{"formula": "ordered Cd0.5Hg0.5S", "sg": "I-42d, #122", "xc": "WC", "remark": "doubtful: it includes the strain energy of another functional's geometry", "ΔEf [eV per atom]": -0.41}
{"formula": "TaCoSi", "sg": "Cmcm, #63", "xc": "DFT-r2SCAN", "average volume per atom [Å3/atom]": 13.1}
{"formula": "Gd2MnFe2", "sg": "Immm, #71", "xc": "DFT-PBEsol", "ρ [g/cm^3]": 9.407, "mean distance to the closest neighbouring atom [Å]": 2.503, "unit-cell parameter a [Å]": 3.737, "lattice parameter b [Å]": 5.083, "c-axis length [Å]": 8.942, "average Fe-site bond length (10 nearest neighbors) [Å]": 2.705}
{"formula": "KRb3AuICl2", "sg": "Pm, #6", "xc": "vdW-DF-cx", "ΔEf [eV per atom]": -1.64}